Simulation summary

r2SCAN+D3(BJ) run on C18H4Br4N4S4 (P-1, #2) finished: theoretical density = 2.457 g/cm³, ⟨d_NN⟩ = 1.390 angstrom, lattice parameter a = 6.302 angstrom, cell length b = 7.846 angstrom, c-axis lattice parameter = 10.38 angstrom, mean first-shell distance at the Br site = 1.885 angstrom
r²SCAN run on Pt5 Ru1 (Cmmm, #65) finished: ΔE_f = 0.02 eV per atom
EAM (force field) run on hcp Ni (P63/mmc), +2.25% shear strain between [0001] and [1-100] finished: energy difference ΔE with respect to the unstrained lattice = 0.838 meV/atom, τ = 1.085 GPa
MS2 run on TaNi (Pm-3m), on the lattice of TaCu finished: magnetic moment = 0.28 μB/atom
B1WC run on Ag1 As1 Na2 S4 (I-4, #82) finished: theoretical electronic band gap = 2.39 eV
GGA-PBEsol run on Ca4 O5 S3 Sn2 (Pm, #6), (001) biaxial strain, ε_∥ = +1%, ε_⊥ = 0 (remark: doubtful) finished: reciprocal of the direction-averaged inverse hole effective mass = 0.780 m_0
vdW-DF3-opt2 run on Pt1 Rh4 (I4/m, #87) finished: lowest q = 0 optical phonon frequency ν_opt (minus sign if imaginary) = 152.9 cm^-1
r2SCAN+D3(BJ) run on S1 Sb2 Se2 (R3m, #160) finished: ΔE_f = -0.27 eV per atom